Computed values

When La$_2$NiAlO$_6$ in P4/mmm is calculated with DFT (r2SCAN), the electronic density of states near the Fermi level (within about 0.2 eV) is 0.116 states/eV per atom and the spin polarization P close to the Fermi level is -9.93 %. When dicobalt silicide in P6$_3$/mmc is calculated with DFT (PBE), the electronic density of states near the Fermi level (within about 0.2 eV) is 0.933 states/eV per atom.